According to DFT (PBEsol), potassium copper gold carbide (K2CuAuC4) in P4/mmm has a modulus of rigidity (Hill average) of 19.00 GPa, a VRH Young's modulus of 48.98 GPa, a C11 of 29.57 GPa, a C12 of 15.40 GPa and a C13 of 1.29 GPa.
According to PET-OMAD-S (machine-learned potential), the Pd-In compound Pd4In3 in R-3 has a modulus of rigidity (Hill average) of 21.60 GPa, a VRH Young's modulus of 61.33 GPa, a C11 of 182.7 GPa, a C12 of 100.2 GPa, a C13 of 90.94 GPa and a C33 of 218.5 GPa.
According to DFT (PBEsol), the Nb-Cu-Al compound NbCu2Al in P4/mmm has a modulus of rigidity (Hill average) of 62.83 GPa, a VRH Young's modulus of 166.7 GPa, a C11 of 199.4 GPa, a C12 of 146.9 GPa, a C13 of 138.2 GPa and a C33 of 194.8 GPa.
According to PET-MAD-S 1.6 (machine-learned potential), MgRh4Al3 in I41/amd has a modulus of rigidity (Hill average) of 108.3 GPa, a VRH Young's modulus of 267.3 GPa, a maximum zone-centre phonon frequency ω_max of the modelled cell of 391.0 cm-1, a relative energy E_rel (reference: P4/mmm ordering) of -0.706 meV per atom, a Poisson's ratio from the Hill-averaged bulk and shear moduli of 0.234 and a v_L (polycrystal) of 6.261 km s⁻¹.
At the SevenNet-l3i5 (machine-learned potential) level, the Nb-Cr-Ir compound NbCrIr6 in P4/mmm shows a modulus of rigidity (Hill average) of 137.3 GPa, a VRH Young's modulus of 359.6 GPa, a C11 of 524.5 GPa, a C12 of 178.7 GPa, a C13 of 246.0 GPa and a C33 of 443.2 GPa.
At the DFT-LDA level, zirconium sulfide (ZrS2) in R-3m shows a modulus of rigidity (Hill average) of 19.20 GPa, a VRH Young's modulus of 50.03 GPa, a C11 of 144.7 GPa, a C12 of 31.35 GPa and a C13 of 14.25 GPa.
At the DFT (PBEsol) level, Hg3ZnS2Te2 in P3m1 shows a modulus of rigidity (Hill average) of 15.16 GPa, a VRH Young's modulus of 41.38 GPa, a C11 of 70.90 GPa, a C12 of 41.43 GPa, a C13 of 35.50 GPa and a C33 of 93.06 GPa.
According to DFT (PBEsol), cesium nickel fluoride (Cs2NiF5) in P4/mmm has a modulus of rigidity (Hill average) of 14.49 GPa, a VRH Young's modulus of 36.54 GPa, a maximum zone-centre phonon frequency ω_max of the modelled cell of 573.0 cm-1, a maximum site-projected spin moment of 0.586 μB, a Poisson's ratio from the Hill-averaged bulk and shear moduli of 0.261 and a v_L (polycrystal) of 3.239 km s⁻¹.
According to SevenNet-0 (machine-learned potential), the Ti-Ta-Re compound TiTaRe4 in F-43m has a modulus of rigidity (Hill average) of 44.44 GPa, a VRH Young's modulus of 127.0 GPa, a C11 of 346.4 GPa, a C12 of 272.8 GPa, a C44 of 50.41 GPa and a Poisson's ratio from the Hill-averaged bulk and shear moduli of 0.429.
According to r2SCAN meta-GGA, CdMg4S2Se3 in I-4m2 has a modulus of rigidity (Hill average) of 18.30 GPa, a VRH Young's modulus of 49.38 GPa, a C11 of 85.70 GPa, a C12 of 31.73 GPa and a C13 of 47.89 GPa.
At the r2SCAN meta-GGA level, SbGaF6 in R-3 shows a modulus of rigidity (Hill average) of 21.93 GPa, a VRH Young's modulus of 49.57 GPa, a C11 of 45.21 GPa, a C12 of -6.90 GPa, a C13 of 22.45 GPa and a C33 of 65.72 GPa.
At the SevenNet-0+D3(BJ) (machine-learned potential) level, Zr2SnSiO8 in Imm2 shows a modulus of rigidity (Hill average) of 80.63 GPa, a VRH Young's modulus of 213.4 GPa, a Poisson's ratio from the Hill-averaged bulk and shear moduli of 0.323, a v_L (polycrystal) of 7.514 km s⁻¹, a transverse wave speed c_T in a polycrystalline solid of 3.841 km s⁻¹ and a Debye temperature derived from elastic moduli of 566.3 K.